DFT results

Task: estimate the PET-MAD-S 1.6 (machine-learned potential) result for trigonal NiCo₂Mo₂Si₄ (space group P3m1, trigonal) ((0001)-plane biaxial strain: +3%).
Answer: strain-induced change in total energy 24.88 meV per atom and mean in-plane normal stress in the tension-positive convention 9.418 GPa

Task: estimate the BLYP result for trigonal GaScN₂ (space group P3m1, trigonal) (+2% (11-20) biaxial strain, out-of-plane dimension fixed).
Answer: strain-induced change in total energy 9.971 meV per atom and mean in-plane normal stress in the tension-positive convention 5.639 GPa

Task: estimate the PET-MAD-S 1.6 (machine-learned potential) result for trigonal SiGe (space group P3m1, trigonal) (+2% (10-10) biaxial strain, out-of-plane dimension fixed).
Answer: strain-induced change in total energy 9.940 meV per atom and mean in-plane normal stress in the tension-positive convention 3.482 GPa

Task: estimate the PET-OMAD-S (machine-learned potential) result for monoclinic PtIrGeSi (space group Pm, monoclinic) ((001)-plane biaxial strain: -3%).
Answer: strain-induced change in total energy 27.42 meV per atom and mean in-plane normal stress in the tension-positive convention -10.04 GPa

Q: What does r2SCAN give for MgZn4O5 (space group C2/m) (+2.25% uniaxial strain along [001], other dimensions held)?
A: The strain-induced change in total energy is 4.887 meV per atom and the uniaxial stress (tension positive) is 7.153 GPa.

Task: estimate the PBEsol result for titanium dioxide(B) ((001)-plane biaxial strain: -2%).
Answer: strain-induced change in total energy 11.54 meV per atom and mean in-plane normal stress in the tension-positive convention -7.557 GPa

Task: estimate the PET-OMat-S (machine-learned potential) result for tetragonal Ga₄Cu₃Ba (space group P4/mmm, tetragonal) ((001)-plane biaxial strain: +1%).
Answer: strain-induced change in total energy 0.842 meV per atom and mean in-plane normal stress in the tension-positive convention 0.680 GPa

Q: What does PET-OMat-S (machine-learned potential) give for cubic boron arsenide ((001)-plane biaxial strain: -2.4%)?
A: The strain-induced change in total energy is 15.84 meV per atom and the mean in-plane normal stress in the tension-positive convention is -7.777 GPa.

Q: What does PBE give for sinoite (disilicon dinitride oxide) (uniaxial strain ∥ [010]: +1%)?
A: The strain-induced change in total energy is 0.769 meV per atom and the uniaxial stress (tension positive) is 2.209 GPa.

Q: What does r2SCAN give for orthorhombic niobium(V) oxide (Nb₂O₅) (space group Pbam, orthorhombic) ((001)-plane biaxial strain: -0.75%)?
A: The strain-induced change in total energy is 0.577 meV per atom and the mean in-plane normal stress in the tension-positive convention is -0.714 GPa.

Q: What does PBE give for orthorhombic Rb₃Cs₃O₂Br₂ (space group Fmmm, orthorhombic) ((001)-plane biaxial strain: +3%)?
A: The strain-induced change in total energy is 6.759 meV per atom and the mean in-plane normal stress in the tension-positive convention is 0.929 GPa.

Task: estimate the PBE result for orthorhombic SnZnPAs (space group I2₁2₁2₁, orthorhombic) ((001)-plane biaxial strain: -2%).
Answer: strain-induced change in total energy 6.084 meV per atom and mean in-plane normal stress in the tension-positive convention -1.975 GPa

Q: What does PBEsol give for orthorhombic V₂TiNbSi₄ (space group Pmmm, orthorhombic) ((010)-plane biaxial strain: +1%) (remark: doubtful)?
A: The strain-induced change in total energy is 2.776 meV per atom.

Q: What does MACE-MPA-0+D3(BJ) (machine-learned potential) give for monoclinic Ga₃InPAs₃ (space group Pm, monoclinic) (uniaxial strain ∥ [010]: -2.25%)?
A: The strain-induced change in total energy is 3.254 meV per atom and the uniaxial stress (tension positive) is -1.981 GPa.

Task: estimate the SevenNet-0 (machine-learned potential) result for Sc7AlN8 (space group C2/m) (+2.4% uniaxial strain along [100]).
Answer: strain-induced change in total energy 4.025 meV per atom and uniaxial stress (tension positive) 4.655 GPa

Task: estimate the LDA result for tetragonal TiTaN₂ (space group P4/mmm, tetragonal) ((001)-plane biaxial strain: +1.6%) (remark: doubtful).
Answer: strain-induced change in total energy 12.74 meV per atom